First-principles data

| Compound | Symmetry | System | Method | Formation energy [eV] |
|---|---|---|---|---|
| copper zinc oxide Cu2ZnO4 | Fddd, No. 70 | neutral F interstitial (F_i), 28-atom cell, from the pure elements | DFT (PBE) | 0.51 |
| CSi7 | Amm2, No. 38 | neutral C vacancy (VC), 32-atom cell, Si-rich | PET-OMat-S (machine-learned potential) | 2.76 |